Computed values

| Formula | Symmetry | Case | Theory | Remark | Result |
|---|---|---|---|---|---|
| non-crystalline In-Ga oxide of metal composition In:Ga = 1:2 | - | In atom (bonded to 6 O; 3.75 Å from the defect) at interstitial H (charge +1; as a hydroxyl; nearest metals Ga at 2.5 Å, Ga at 2.7 Å, Ga at 2.7 Å, In at 2.7 Å and Ga at 3.3 Å) | r²SCAN | such values missed their lab check, which had only other elements; a learned potential made the glass; the sign means little, as η is near 1 | quadrupole coupling C_Q of ¹¹⁵In -299 MHz; field-gradient asymmetry η 0.90 |
| non-crystalline Ga-Zn oxide of metal composition Ga:Zn = 1:1 | - | Ga atom (bonded to 4 O; 2.57 Å from the defect) at an O vacancy (charge +2; the missing O was bonded to 2 Ga and 1 Zn; nearest metals Ga at 1.7 Å, Ga at 2.0 Å, Zn at 2.3 Å, Ga at 2.6 Å and Ga at 2.7 Å) | r²SCAN | such values missed their lab check; a learned potential made the glass; the sign means little, as η is near 1 | quadrupole coupling C_Q of ⁷¹Ga 27.5 MHz; field-gradient asymmetry η 0.96 |
| a 5-atom Sb cluster on bare ZrN(100) | - | unreacted with the surface | RPBE | the same calculation in r2SCAN+rVV10 missed its lab check; the program warned about an electronic state; the flat form isn't level | energy of the heaped or upright form less the flat-lying form 0.58 eV |
| amorphous In-Ga-Zn-O (In:Ga:Zn = 2:1:3) | - | O atom (bonded to 3 In and 1 Zn at 1.94 to 2.29 Å), non-defective cell, melt-quench realization 6 | r2SCAN with semicore states | such values missed their lab check; a learned potential made the glass | quadrupole coupling C_Q of ¹⁷O 3.43 MHz |
| single zinc adatom on a bare TiC(100) surface | - | - | transition-state theory on r2SCAN+rVV10 | this method missed its lab check on barriers; the prefactor is assumed, and may be tenfold off; only a scale, as the barrier is under 3 kT | rate per path of hopping in the easiest direction (25 °C) 5.1e+11 s⁻¹; rate per path of hopping in the easiest direction (100 °C) 1.1e+12 s⁻¹; rate per path of hopping in the easiest direction (250 °C) 2.6e+12 s⁻¹; rate per path of hopping in the easiest direction (400 °C) 4.7e+12 s⁻¹ |
| calcium- and zirconium-codoped wurtzite GaN, with 16.7% and 16.7% of cation sites occupied, respectively | - | (0001) film, in-plane biaxial strain -2%, a single quasi-random Ga32Ca8Zr8N48 configuration | r²SCAN | not checked against measurements | longitudinal sound speed along c at open circuit 6.96 km/s |
| monoclinic (P21/c) ZrO2 with Gd on 12.5% of the cation sites and compensating vacancies on 3.12% of the O sites | - | clamped to the polar phase's (001) plane at +2% biaxial strain, in its own lowest orientation, one quasi-random Zr28Gd4O62 cell | r2SCAN+rVV10 | - | density 6.009 g/cm³; effective polar phonon frequency 332 cm-1 |
| amorphous SiO2 with 4.1 F/nm² | - | ligand transfer F* + GaCl3 → Cl* + GaFCl2, which hands Cl to a top Si atom (originally bonded to 3 O and 1 F), lateral cell area of 1.45 nm² | r2SCAN+rVV10 | one patch of a glass that a learned potential made; the surface is metastable, as it has a lower form | zero-point correction to the activation barrier (from the adsorbed state) -0.01 eV; zero-point correction to the transition-state energy (relative to the separated reactants) 0.00 eV; zero-point correction to the adsorption energy before reaction 0.01 eV; zero-point correction to the reaction energy (from the separated reactants to the separated products) -0.02 eV |
| the gas-phase oxidative addition CuCp + H2O → CuHCp(OH) | - | - | ωB97M-V//ωB97X-D3(BJ) | - | Eckart tunneling factor at the highest transition state (100 °C) 1.4; Eckart tunneling factor at the highest transition state (200 °C) 1.2; Eckart tunneling factor at the highest transition state (300 °C) 1.2; Eckart tunneling factor at the highest transition state (400 °C) 1.1 |
| amorphous In-Ga-Zn oxide (In:Ga:Zn = 1:4:1) | - | O atom (bonded to 3 Ga; 3.94 Å from the defect) at interstitial H (charge -1; as a hydroxyl; nearest metals Ga at 2.3 Å, Ga at 2.4 Å, Ga at 2.6 Å, Ga at 2.7 Å and Ga at 2.8 Å) | r²SCAN | such values missed their lab check; a learned potential made the glass; metals trap two of the electrons, and in HSE06 such forms are almost never as stable as charge +1; includes a lasting rearrangement of the glass | quadrupole coupling C_Q of ¹⁷O 5.57 MHz; field-gradient asymmetry η 0.13 |
| surface reaction SiHCl3_ad → SiCl3_ad + H_ad on Si-terminated MoSi2(112) (tetragonal phase) in the presence of 16.9 coadsorbed F per nm² | - | simulation cell of 1.24 nm² in the surface plane | harmonic transition-state theory on rev-vdW-DF2 | this method missed its lab check on clean surfaces' barriers; the surface itself rearranges; the layer has a lower arrangement that the search missed; the layer rearranges into a higher form than its reference, and a lower one may exist; may include a further rebuilding of the surface; further bonds break past the saddle | log10 of the forward rate constant in s⁻¹ (200 °C) -23.9; log10 of the forward rate constant in s⁻¹ (300 °C) -17.6; log10 of the forward rate constant in s⁻¹ (400 °C) -13.2 |
| hydroxylated α-Al2O3(0001), with 15.3 bridging OH per nm² | - | band of the O-H stretch of hydrogen-bonded OH bonded to two Al (2 modes per cell) at the reacting site before the step O-H* + HfBr4 → O-HfBr3* + HBr, 1.4 nm² cell | GGA-PBEsol | such values missed their lab check in r2SCAN+rVV10 | harmonic wavenumber (intensity-weighted mean) 3402 cm-1 |
| gas-phase reaction Hf(N(CH3)2)3Cp + HOSiH2OSiH2OH → Hf(OSiH2OSiH2OH)(N(CH3)2)2Cp + HN(CH3)2 | - | path: direct proton transfer from the second OH; second reactant: a molecular model of a pair of neighbouring silanols; surface modeled: silica | r2SCAN-D4//ωB97X-D3(BJ) | not checked against measurements | activation enthalpy at 298 K (from separated reactants, singlet path) -57.2 kJ/mol |
| fluorinated wurtzite ZnO(10-10), with 11.9 F per nm² | - | ligand transfer F* + B(NMe2)3 → NMe2* + BF(NMe2)2, which hands NMe2 to a top Zn atom (originally bonded to 4 F and 1 O), 1.34 nm² cell | HSE06-D3(BJ)//r2SCAN+rVV10 | not checked against measurements; other bonds change too; the product has a lower form; the surface is metastable, as it has a lower form | reaction energy (from the separated reactants to the separated products) 0.21 eV; desorption energy of the gaseous product 1.12 eV |
| the gas-phase dissociative electron attachment e⁻ + RhCp(NCMe) → RhCp⁻ + MeCN | - | NCMe: acetonitrile | B2GP-PLYP-D3(BJ)//ωB97X-D3(BJ) | not checked against measurements | thermochemical threshold energy at 0 K 1.29 eV |
| orthorhombic TiSi | Pnma, no. 62 | vacancy-mediated migration of potassium, on the Si site, paired with a V_Si, axes b < c < a | r²SCAN | in the lowest pair an atom of Ti has filled the Si vacancy and left its own site empty | Bader charge of K (in the lowest state) 0.51 e; magnetic moment of K (in the lowest state) 0 μB; relaxation volume (in the lowest state) 9.6 Å³; shortest K-Ti distance (in the lowest state) 2.65 Å; shortest K-Si distance (in the lowest state) 2.97 Å |
| reaction 2 Ni(iPr-dad)2(g) + 3 AlH3(N(CH3)3)(g) → Ni2Al3(s) + 3 N(CH3)3(g) + 32/3 CH3CCH(g) + 19/6 H2(g) + 8 NH3(g) | - | iPr-dad: 1,4-diisopropyl-1,4-diazabutadiene | ωB97M(2) with measured sublimation enthalpies and rev-vdW-DF2's formation energy of the solid | the same calculation in ωB97M-V missed its lab check | reaction enthalpy at 298 K 14.62 eV |
| bare rutile SnO2(110) | - | ordered monolayer of the carboxylic acid C12H22O2 (R-COOH → RCOO* + H*, R = undec-10-enyl, H* on a surface anion), 4.66 molecules per nm², 2 per cell | rev-vdW-DF2 | this kind of calculation missed its lab check; sensitive to the slab's thickness; such tilts were far too large; not every molecule is bonded to the surface; protons moved, so the layer isn't quite the equation's product | mean tilt of the tails from the surface normal 37.5 degrees |
| Ni at the Σ7 (321)[-111] symmetric tilt grain boundary in bcc Mo | - | substituting for Mo, 5.38 solute atoms per nm² | PBEsol + Landauer transport | the same calculation in r2SCAN missed its lab check on pure metals' clean boundaries; the solute changed the boundary's structure; may not be converged | specific resistance added to the clean boundary's 0.224 fΩ m²; specific resistance 0.962 fΩ m²; mean electron reflection probability 54.3 %; Landauer conductance per area 0.5638 ×10¹⁵ S/m² |
| Ge(100)-(2×1), with one H on each dimer atom | - | etch step (*Ge)2(*GeH)Ge(NH2) + H2O(g) → (*Ge)2Ge(NH2)(OH) + *GeH2 (H2O breaking the Ge-Ge dimer bond), 1.28 nm² cell | transition-state theory on rev-vdW-DF2//r2SCAN+rVV10 | r2SCAN+rVV10 missed its lab check on barriers | log10 of the rate of crossing the barrier in s⁻¹ (from the gas at 1 Torr, per free site, 25 °C) -9.7; log10 of the rate of crossing the barrier in s⁻¹ (from the gas at 1 Torr, per free site, 250 °C) -4.4; log10 of the rate of crossing the barrier in s⁻¹ (from the gas at 1 Torr, per free site, 600 °C) -1.3; log10 of the rate constant of crossing the barrier in s⁻¹ (from the adsorbed state, 25 °C) -5.6; log10 of the rate constant of crossing the barrier in s⁻¹ (from the adsorbed state, 250 °C) 2.2; log10 of the rate constant of crossing the barrier in s⁻¹ (from the adsorbed state, 600 °C) 6.4 |
| 4H-SiC | P63mc, no. 186 | vacancy-scandium pair (Va_C–Sc_Si), energetically preferred configuration in each charge state | HSE | the spin is unsure; not checked against measurements | relaxation volume (charge -1, Fermi level at the valence band top) 4.7 Å³; relaxation volume (charge -1, Fermi level at the conduction band bottom) 4.3 Å³; slope of the formation energy with tensile biaxial strain in the (001) plane (charge -1, Fermi level at the valence band top) 22 meV/%; slope of the formation energy with tensile strain under uniaxial stress along [100] (charge -1, Fermi level at the valence band top, minimum over orientations) -36 meV/%; slope of the formation energy with tensile strain under uniaxial stress along [100] (charge -1, Fermi level at the valence band top, maximum over orientations) 99 meV/% |
| non-crystalline In-Zn oxide of metal composition In:Zn = 1:2 | - | O atom (bonded to 1 In and 2 Zn; 2.73 Å from the defect) at an O vacancy holding two H (charge 0; as two H on metals; the missing O was bonded to 2 In and 2 Zn; nearest metals Zn at 1.9 Å, In at 2.4 Å, Zn at 2.6 Å, In at 2.8 Å and Zn at 3.0 Å) | LAK on r2SCAN geometries | such values missed their lab check; a learned potential made the glass | quadrupole coupling C_Q of ¹⁷O 3.29 MHz |
| amorphous In-Ga-Zn-O (In:Ga:Zn = 1:1:4) | - | O atom (bonded to 1 Ga and 2 Zn; 2.89 Å from the defect) (the higher in shift of 2 such) at interstitial H (charge -1; as H on metal; nearest metals Zn at 1.6 Å, Ga at 2.2 Å, Ga at 2.6 Å, Ga at 3.0 Å and Zn at 3.1 Å) | r²SCAN | not checked against measurements; a learned potential made the glass; usually not the lowest form at this charge; includes a lasting rearrangement of the glass; without the cell's charged background, about 0.2 eV higher per unit of positive charge; with the core hole its sign may differ | initial-state O 1s binding-energy shift (relative to its element's mean in the defect-free film) 0.02 eV; initial-state O 1s binding-energy shift (relative to the same atom without the defect) -0.09 eV |
| adsorbate-free GaP(110) | - | reaction Te (adatom) + P (top layer) → Te (top layer) + P (adatom) (incorporation of an adatom), periodic cell with a 1.25 nm² cross section | r2SCAN+rVV10 | - | mean length of the Te atom's bonds to the host (as an adatom) 2.70 Å; mean length of the Te atom's bonds to the host (in the top layer) 2.73 Å |